First-principles data

polar orthorhombic (Pca21) Hf0.5Zr0.5O2 with Ca on 3.12% of the cation sites and compensating vacancies on 1.56% of the O sites, (001) film at +1% biaxial strain, one quasi-random Zr16Hf15CaO63 cell, single domain, axis 1 the long one and 3 along the polarization as counted from fluorite
functional: r2SCAN meta-GGA
remark: not checked against measurements
effective piezoelectric coefficient d<sub>33</sub>,f of a clamped film along the film normal: -4.20 pm/V

polar orthorhombic (Pca21) Hf0.5Zr0.5O2 with Ce on 6.25% of the cation sites, (001) film at 0% biaxial strain, one quasi-random Hf15Zr15Ce2O64 cell, single domain, axis 1 the long one and 3 along the polarization as counted from fluorite
functional: r2SCAN+rVV10
remark: not checked against measurements
effective piezoelectric coefficient d<sub>33</sub>,f of a clamped film along the film normal: -4.24 pm/V

polar orthorhombic HfO<sub>2</sub> (space group 29) with cation-site Y at 6.25% and compensating O vacancies on 1.56% of the O sublattice, (001) film at 0% biaxial strain, one quasi-random Hf30Y2O63 cell, single domain, axis 1 the long one and 3 along the polarization as counted from fluorite
functional: GGA-PBEsol
remark: not checked against measurements
effective piezoelectric coefficient d<sub>33</sub>,f of a clamped film along the film normal: -3.35 pm/V

wurtzite AlN with 33.3% Gd on the cation sublattice, (0001) film at 0% biaxial strain, one quasi-random Al32Gd16N48 cell, single domain
functional: r2SCAN+rVV10
remark: this method missed its lab check
effective piezoelectric coefficient d<sub>33</sub>,f of a clamped film along the film normal: 7.60 pm/V

wurtzite GaN with 16.7% Sc on the cation sublattice, (0001) film at +1% biaxial strain, one quasi-random Ga40Sc8N48 cell, single domain
functional: DFT-LDA
remark: the same calculation in r2SCAN+rVV10 missed its lab check
effective piezoelectric coefficient d<sub>33</sub>,f of a clamped film along the film normal: 5.14 pm/V

polar orthorhombic HfO<sub>2</sub> (space group 29) with cation-site Mg at 3.12% and compensating O vacancies on 1.56% of the O sublattice, (111) film at +1% biaxial strain, one quasi-random Hf31MgO63 cell, single domain, axis 1 the long one and 3 along the polarization as counted from fluorite
functional: DFT-LDA
remark: not checked against measurements
effective piezoelectric coefficient d<sub>33</sub>,f of a clamped film along the film normal: -0.50 pm/V

non-centrosymmetric orthorhombic HfO<sub>2</sub> (Pca2_1) with a cation-site Al fraction of 12.5%, a compensating O-site vacancy fraction of 3.12% and the dopants filling neighbouring cation sheets one at a time perpendicular to the a direction, stress-free, Hf28Al4O62 cell, single domain, axis 1 the long one and 3 along the polarization as counted from fluorite
functional: HSE06 hybrid DFT
remark: not checked against measurements; the polar phase is strongly distorted
d<sub>33</sub>,f of a substrate-clamped film along the c axis: -9.20 pm/V

Pca2_1 ZrO<sub>2</sub>:Mo with 12.5% Mo and 6.25% charge-compensating vacancies, both on the cation sublattice, stress-free, one quasi-random Zr26Mo4O64 cell, single domain, axis 1 the long one and 3 along the polarization as counted from fluorite
functional: GGA-PBEsol
remark: not checked against measurements; functionals disagree widely
d<sub>33</sub>,f of a substrate-clamped film along the c axis: -5.85 pm/V

polar orthorhombic Hf<sub>0.5</sub>Zr<sub>0.5</sub>O<sub>2</sub> (space group 29) with cation-site Y at 12.5% and compensating O vacancies on 3.12% of the O sublattice, (001) film at -2% biaxial strain, one quasi-random Hf14Zr14Y4O62 cell, single domain, axis 1 the long one and 3 along the polarization as counted from fluorite
functional: r2SCAN meta-GGA
remark: not checked against measurements
effective piezoelectric coefficient d<sub>33</sub>,f of a clamped film along the film normal: -0.13 pm/V

wz-GaN, (0001) film at -1% biaxial strain, single domain
functional: r2SCAN+rVV10
remark: not checked against measurements
effective piezoelectric coefficient d<sub>33</sub>,f of a clamped film along the film normal: 1.62 pm/V

polar orthorhombic (Pca21) ZrO2 with Ga on 6.25% of the cation sites and compensating vacancies on 1.56% of the O sites, (001) film at -2% biaxial strain, one quasi-random Zr30Ga2O63 cell, single domain, axis 1 the long one and 3 along the polarization as counted from fluorite
functional: r2SCAN meta-GGA
remark: not checked against measurements; functionals disagree widely
effective piezoelectric coefficient d<sub>33</sub>,f of a clamped film along the film normal: -0.80 pm/V

Mg/Hf co-substituted wurtzite AlN with cation-site fractions of 16.7% Mg and 16.7% Hf, (0001) film at -1% biaxial strain, one quasi-random Al32Mg8Hf8N48 cell, single domain
functional: r2SCAN meta-GGA
remark: the same calculation in r2SCAN+rVV10 missed its lab check
effective piezoelectric coefficient d<sub>33</sub>,f of a clamped film along the film normal: 7.59 pm/V